First-principles data

When an O atom (in C6O5W; bonded to C, and to Ga of the surface; O-C 1.19 Å, O-surface Ga 2.14 Å) of reacted W(CO)6 (split into C6O5W (on Ga and N) and O (on Ga)) on clean (101̄0)-oriented GaN surface (coverage 1.01 per nm²) is calculated with HSE06 ΔSCF on r2SCAN+rVV10 geometries (remark: its lab check passed, but had no case like this; other products may be lower), the BE(O 1s) relative to E_vac of the surface prior to adsorption (single-line experimental calibration) is 537.72 eV. We ran r2SCAN ΔSCF on r2SCAN+rVV10 geometries on an O atom (in HO2; bonded to O, and to Si of the surface) of reacted O3 (split into OH (with H from the slab, on Si) and HO2 (with H from the slab, on Si)) on α-cristobalite SiO₂(101) surface carrying 4.9 Si-H per nm² (coverage 0.61 per nm²) (remark: not checked against measurements; other products may be lower) and found that its initial-state contribution to the O 1s core-level shift relative to O bonded to O in gas-phase O₃ is -1.83 eV. We ran HSE06 on r2SCAN geometries on an O atom (bonded to 4 Zn; to 1 In and 4 Zn without the defect; 2.83 Å from the defect) at interstitial H (charge -1; as a hydroxyl; nearest metals Ga at 2.3 Å, In at 2.7 Å, Zn at 2.7 Å, In at 2.9 Å and In at 3.0 Å) in amorphous oxide with a metal composition of In:Ga:Zn = 2:1:3 (remark: such values missed their lab check; a learned potential made the glass; the structure isn't a minimum in HSE06; it may ionize in a larger cell; metals trap two of the electrons, and in HSE06 such forms are almost never as stable as charge +1; the sign means little, as η is near 1) and found that its ¹⁷O quadrupolar coupling constant C_Q is -1.86 MHz. When an H atom (of a hydroxyl; nearest O at 0.989 and 1.67 Å; its O has In at 2.22 Å (which has 6 O), In at 2.24 Å (5 O), In at 2.41 Å (4 O)) at interstitial H (charge -1; as a hydroxyl; nearest metals Ga at 2.4 Å, In at 2.5 Å, In at 2.6 Å, In at 2.6 Å and In at 2.9 Å) in amorphous InGaO_x (In/Ga = 2/1) is calculated with DFT-r2SCAN (remark: such values missed their lab check, which had only other elements; a learned potential made the glass; it may ionize in a larger cell; metals trap two of the electrons, and in HSE06 such forms are almost never as stable as charge +1), the ²H quadrupole coupling constant C_Q is 0.216 MHz and the η_Q is 0.03. We ran PBEsol ΔSCF on r2SCAN+rVV10 geometries on a surface O atom (bonded to 2 Hf, and to Zr of the adsorbate; 0.2 Å above the adsorbate-free surface's top heavy atom) beside intact adsorbed ZrCl4 on pristine monoclinic HfO₂(001) (coverage 0.95 per nm²) (remark: its lab check passed, but had no case like this; the surface is metastable, as it has a lower form; partly dissociated, with a bond stretched by over 18%; a bond of the surface opens) and found that its BE(O 1s) relative to E_vac of the surface prior to adsorption (single-line experimental calibration) is 536.21 eV and its O 1s binding energy shift relative to the substrate peak is 0.03 eV. We ran BEEF-vdW on rescaled rev-vdW-DF2 geometries on one Ta_Si substitutional defect in the outermost atomic plane of the C49-TiSi₂(021) surface with Si termination (axes a < c < b) (remark: the same calculation in rev-vdW-DF2 missed its lab check on pure metals; the real surface would probably be partly covered by its own adatoms; metastable, as the impurity lies lower away from the site) and found that its substitution energy of Ta for Si relative to bulk Ta and bulk Si is 1.86 eV and its E_seg (vs. equivalent site 5.4 Å deep, negative when this site is preferred) is 0.42 eV. We ran HSE06 ΔSCF on r2SCAN+rVV10 geometries on a surface O atom (bonded to 2 Al, and to Si of the adsorbate; level with the adsorbate-free surface's top heavy atom; one of 2 alike) beside the adsorbed product of the step O-H* + O-SiH(NMe2)2* → (O)2SiH(NMe2)* + HNMe2 (earlier: SiH(NMe2)3 binds at O-H and loses NMe2 as HNMe2) on hydroxylated α-Al2O3(0001), with 15.3 bridging OH per nm² (coverage 0.73 per nm²) (remark: its lab check passed, but had no case like this; the product may have lower forms) and found that its BE(O 1s) relative to E_vac of the surface prior to adsorption (single-line experimental calibration) is 534.96 eV and its O 1s binding energy shift relative to the substrate peak is 0.80 eV. We ran binary-encounter-Bethe (BEB) theory on G0W0 levels//ωB97X-D3(BJ) on gaseous ZnH(tBu) (name: (tert-butyl)hydridozinc) (remark: not checked against measurements) and found that its E(σ_max) for electron-impact ionization is 76 eV. When an O vacancy with 2 N in place of 2 O beside it near the interface of amorphous Al2O3 on β-Ga2O3(-201) (1.1 Å into the amorphous Al2O3 from interface 1) is calculated with DFT-HSE06 (remark: one site in one model; the defect moves or rebonds away from this site; this method missed its lab check), the Fermi-contact term A_iso for N-14, atom of highest spin density, q = +1 is 51.8 MHz. We ran r2SCAN on r2SCAN+rVV10 geometries on one N2 molecule in amorphous Y2O3 (at one cell's bottleneck, in a ring of 4 Y and 4 O atoms, centred 1.33 Å from the nearest atom of the undisturbed glass, closest contact N to O 2.00 Å) (remark: not checked against measurements; a learned potential made the glass; bonds of the glass change; the gas is partly an ion, which semilocal DFT favours; a lower path may be missing) and found that its permeation energy barrier ΔE_perm (top of the easiest pathway through the glass, with the free gas as zero) is 3.89 eV. We ran DD-RSH-CAM on a Ruᵢ center in alpha-quartz germanium dioxide (remark: a lower state may be missing; less sure for a partly filled d or f shell; an unsure finite-size correction; the carriers may be the host's own; a charge may not be stable; the host's gap may be too wide; this method missed its lab check) and found that its ε(+5/+4) − E_v is 0.63 eV. We ran DFT-r2SCAN on an ordered alloy formed by replacing 1 out of every 8 Ti atoms with Si in TiN (titanium nitride) in #225 (neutral Ti7SiN8 cell of symmetry Fm-3m, in tension along [100], other stresses relaxed) and found that its transverse strain perpendicular to the loading direction and to [010] at 13.8% tensile strain is -2.0 %. When tetragonal WSi₂ (tungsten disilicide) in #139 (stoichiometric crystal) is calculated with PBEsol + transition-state theory with r2SCAN vibrations (remark: the same calculation in r2SCAN missed its lab check on diffusion in compounds; may not be converged with the cell's size; a lower path may exist), the in-plane (basal) diffusion activation energy Q of Si at 300 °C (net atomic transport, not tracer) is 2.67 eV, the common logarithm of the basal-plane net-transport diffusivity (not the tracer value) of silicon in cm²/s at 100 °C is -37.1, the common logarithm of the basal-plane net-transport diffusivity (not the tracer value) of silicon in cm²/s at 300 °C is -24.6 and the common logarithm of the basal-plane net-transport diffusivity (not the tracer value) of silicon in cm²/s at 400 °C is -21.1. When K diffusion via vacancies in hexagonal Ti₂AlN in #194 (on Al's site, paired with a vacancy of Al) is calculated with DFT-r2SCAN, the q_Bader(K) at the transition state is 0.40 e, the K magnetic moment at the saddle point is 0 Bohr magnetons, the relaxation volume ΔV_rel at the transition state is 13.4 Å^3, the shortest K–Ti separation in the transition-state geometry is 2.77 Å and the shortest K–Al separation in the transition-state geometry is 3.06 Å. When the In_Ga-Mg_Ga complex in β-gallium oxide in #12 (charge 0, spin 1/2, on the Ga site with 6 O at a mean 2.00 Å and the Ga site with 6 O at a mean 2.00 Å, about C1 symmetry, nucleus: O with 2 Ga at 1.91 to 2.09 Å and 1 Mg at 2.13 Å, with the most spin) is calculated with DFT-HSE06, the a_iso(¹⁷O) is -52.4 MHz, the anisotropic ¹⁷O hyperfine coupling constant b (A∥ = a + 2b) is -129 MHz, the ¹⁷O quadrupole coupling constant is -14.0 MHz, the quadrupolar asymmetry parameter η_Q is 0.42, the spin-up minus spin-down electron count in the atom's Voronoi cell is 0.873 electrons and the PAW-sphere s spin population of the atom is 0.013 electrons. When an O atom (neighbours Ga at 1.84 Å (which has 4 O), Zn at 1.98 Å (4 O), Zn at 1.99 Å (4 O), In at 2.28 Å (6 O)) in amorphous InGaZnO4 of low density (5.53 g/cm³) (defect-free, quenched sample 8, 1 eV broadening, energy scale calibrated to ZnO's measured peak) is calculated with r2SCAN with a full core hole (remark: not checked against measurements; a learned potential made the glass), the absolute height of the 1st of 3 peaks in the oxygen K-edge absorption spectrum is 1.13 Mb, the O K-edge XAS peak cross-section (peak 2 of 3) is 1.10 Mb and the O K-edge absorption cross section at the 3rd of 3 peaks is 0.35 Mb. We ran RPBE on O diffusion along the Σ27 (115)[1-10] symmetric tilt grain boundary in fcc Cu (remark: the same calculation in r2SCAN missed its lab check) and found that its activation energy for diffusion along [11̄0] (including any defect formation energy) is 0.29 eV, its activation energy for diffusion along [552̄] (including any defect formation energy) is 1.06 eV, its activation energy in the easiest direction minus the bulk value is -0.18 eV and its minimum Q_gb plus segregation energy, relative to lattice diffusion is -0.84 eV. When C at the Σ3 (111)[1-10] symmetric tilt grain boundary (coherent twin) in fcc Ir (interstitial, 1.3 solute atoms per nm²) is calculated with r2SCAN + Landauer transport (remark: this method missed its lab check on pure metals' clean boundaries; the solute hardly binds there; the solute's site lies off the boundary plane; may not be converged), the solute contribution to the specific grain boundary resistance is 0.0352 fΩ m², the specific resistance (resistance × area) is 0.133 fΩ m², the mean electron reflectance is 20.1 % and the G/A (Landauer) is 1.512 ×10¹⁵ S/m². When the Ge_Si-Te_Si complex in Si (silicon) (net spin 1 μB at charge +1 and 0 μB at charge 0) is calculated with DFT-r2SCAN (remark: depends on the cell's size; such barriers missed their lab check, and real ones can be far lower), the Marcus electron-capture barrier, q = +1 is 0.16 eV. We ran transition-state theory on r2SCAN+rVV10 with PBEsol's prefactor on isolated Ag_ad on pseudomorphic Ag_2ML/Pt(111) (remark: not checked against measurements; the slab's magnetism may be an artefact; the added element's arrangement is assumed; only a scale, as the barrier is under 3 kT) and found that its per-path rate constant for hopping in the lowest-barrier direction at 25 °C is 2.9e+11 s⁻¹, its per-path rate constant for hopping in the lowest-barrier direction at 100 °C is 3.9e+11 s⁻¹, its per-path rate constant for hopping in the lowest-barrier direction at 250 °C is 5.5e+11 s⁻¹ and its per-path rate constant for hopping in the lowest-barrier direction at 400 °C is 6.6e+11 s⁻¹. We ran binary-encounter-Bethe (BEB) theory on G0W0 levels//ωB97X-D3(BJ) on gaseous [GaI3]2 (name: gallium triiodide dimer) (remark: not checked against measurements) and found that its total electron ionization cross section at 10 eV is 0.305 Å², its total electron ionization cross section at 12 eV is 4.26 Å², its total electron ionization cross section at 15 eV is 11.7 Å², its total electron ionization cross section at 20 eV is 21.3 Å², its total electron ionization cross section at 30 eV is 32.0 Å² and its total electron ionization cross section at 50 eV is 37.9 Å². When TiCpCl3 adsorbed on Si/Ti-terminated Ti5Si3(0001) is calculated with rev-vdW-DF2 (remark: the program warned about an electronic state), the change in zero-point energy upon adsorption is 0.03 eV, the q_ads (Bader) is -0.72 e, the work function shift on adsorption at 1 adsorbate per 1.44 nm² is -0.58 eV and the highest unscaled harmonic adsorbate frequency ω_max is 3163 1/cm. We ran DFT-HSE06 on Ag on Zn's site next to Li on Zn's site in wurtzite ZnO in P63mc (charge 0, spin 1, about Cs symmetry) and found that its spin population summed over all Ag atoms is 0.59 electrons, its spin population summed over all Li atoms is 0.00 electrons, its spin population summed over all O atoms is 1.38 electrons and its spin population summed over all Zn atoms is 0.04 electrons. When the reaction AlHCl* → AlH* + Cl* on Al/Cu-terminated η2-CuAl(001) (axes b < c < a) is calculated with harmonic transition-state theory on r2SCAN+rVV10//rev-vdW-DF2 (remark: the same calculation in rev-vdW-DF2 missed its lab check on barriers; the saddle has no imaginary mode on a rigid slab), the log10 k_f(200 °C) in s⁻¹ is 7.6, the log10 k_f(300 °C) in s⁻¹ is 8.4, the log10 k_f(400 °C) in s⁻¹ is 8.9 and the base-10 logarithm of the per-site reverse rate constant in s⁻¹ at 300 °C and unit coverages is 8.1.